{"formula": "Si(100)-(2×1), with one NH2 and one H on each dimer, and every NH2 on the same side of the row", "case": "reacted HBr (split into Br (with no bond to the surface) and H (on N)), coverage 0.85 per nm²", "xc": "r2SCAN on r2SCAN+rVV10 geometries", "remark": "other products may be lower", "E_vac(with adsorbate) − E_vac(without adsorbate) [eV]": 0.80}
{"formula": "α-cristobalite SiO₂(101) surface with 4.9 single silanol groups per nm²", "case": "adsorbed product of the step O-MoCl2(OH)2* + H2O → O-MoCl(OH)3* + HCl (earlier: MoCl5 binds at O-H and loses Cl as HCl, then H2O replaces the grafted group's Cl with OH, releasing HCl (twice)), θ = 0.61 nm⁻²", "xc": "r2SCAN on r2SCAN+rVV10 geometries", "remark": "the product may have lower forms", "E_vac(with adsorbate) − E_vac(without adsorbate) [eV]": 0.38}
{"formula": "(1̄11)-oriented monoclinic HfO₂ after surface hydroxylation (2.3 × 10¹⁴ terminal and 2.3 × 10¹⁴ bridging OH groups/cm²)", "case": "intact adsorbed WF6, θ = 0.76 nm⁻²", "xc": "r2SCAN on r2SCAN+rVV10 geometries", "E_vac(with adsorbate) − E_vac(without adsorbate) [eV]": 0.56}
{"formula": "hydroxyl-covered monoclinic ZrO₂(1̄11) with a bridging OH density of 4.5 × 10¹⁴ cm⁻²", "case": "adsorbed product of the step (O)2Zr(C5H5)(NMe2)* + H2O → (O)2Zr(C5H5)(OH)* + HNMe2 (earlier: ZrCp(NMe2)3 binds at O-H and loses NMe2 as HNMe2, then the grafted group loses NMe2 as HNMe2 to another O-H), θ = 0.75 nm⁻²", "xc": "r2SCAN on r2SCAN+rVV10 geometries", "remark": "the product may have lower forms", "E_vac(with adsorbate) − E_vac(without adsorbate) [eV]": 0.04}